First-principles data

G0W0@ωB97X-D3(BJ)//ωB97X-D3(BJ) gives gaseous GeCl3(dmp) (name: trichloro(3-dimethylaminopropyl)germane) (remark: not checked against measurements) an IE of occupied level 18, numbered from the top with degenerate levels merged of 21.0 eV, an IE of occupied level 19, numbered from the top with degenerate levels merged of 23.0 eV, an IE of occupied level 20, numbered from the top with degenerate levels merged of 24.4 eV, an IE of occupied level 21, numbered from the top with degenerate levels merged of 25.3 eV, an IE of occupied level 22, numbered from the top with degenerate levels merged of 25.7 eV and an IE of occupied level 23, numbered from the top with degenerate levels merged of 29.0 eV.